Calculated properties

crystal & case & theory & remark & binding energy per adsorbed HF relative to the pristine film (negative for favorable binding) [eV] \\
\hline
a free-standing (011) film of 8 cation layers cut from polar orthorhombic (Pca21) Hf0.5Zr0.5O2 & polar axis c, Hf and Zr in alternate planes, with 1 HF taken up on each face per 37 Å² cell & r2SCAN+rVV10 & not checked against measurements; includes the effect of the field from its faces' net charge; the bare film is only metastable; it may have no barrier to the lower form; only metastable & -2.639 \\